Simulation summary

TlCu4Se3 in P4/mmm
functional: r²SCAN
unscreened plasma energy of free electrons: 2.39 eV
least unscreened plasma energy over polarisations: 1.20 eV
lowest plasmon: 1.03 eV
width of clear window above plasmon: 0.10 eV
sunlight absorbed by an opaque piece: 67 %
daylight through a 10 nm film: 48 %